First-principles data

Within DFT-PBEsol, Ru randomly substituted for Rh in Rh (space group Fm-3m, cubic) (25.0 per 100 lattice sites) is found to have a typical nearest-neighbour Ru–Ru separation of 2.62 angstrom, a typical shortest Ru–Rh distance for each Ru atom of 2.63 angstrom and a typical nearest-neighbour Rh–Rh separation of 2.65 angstrom.